crystal; space group; method; result
orthorhombic Sn5Au6Pr3; Pmmn; r2SCAN; electronic density of states N(E_F) with SO coupling 0.36 per eV per atom
monoclinic Se; Cc; r2SCAN+rVV10; avg. Bader vol. (Se) 32.0 Å^3
cubic Ni4Cu3CaO12; Im-3; r2SCAN+U; "Ca 3d partial density of states at the Fermi level per eV per Ca atom 0.011; Cu 3d partial density of states at the Fermi level per eV per Cu atom 0.052; Ni 3d partial density of states at the Fermi level per eV per Ni atom 0.20; O 2p partial density of states at the Fermi level per eV per O atom 0.22"
BaIrZn2; Cmcm; r2SCAN; "hyperbolic bandwidth 0.00 eV; mean interband ε″ (800–2500 nm) 23"